Computed values

ωB97M-V//r2SCAN+rVV10 run on hydroxylated monoclinic ZrO2(-111), with 4.5 bridging OH per nm², reaction C4H10O3P* + H2O → BuPO3H2 + OH* at a full inhibitor layer of butylphosphonic acid (bound by BuPO3H2 + OH* → PC4H10O3* + H2O; 4.5 per nm²), 1.33 nm² cell (remark: r2SCAN+rVV10 missed its lab check on layers' densities and losses; other bonds change too; the reference surface relaxed to a lower form) finished: net reaction energy with reactants and products at infinite separation = 2.06 eV, reaction energy for desorption of the gaseous product = 1.62 eV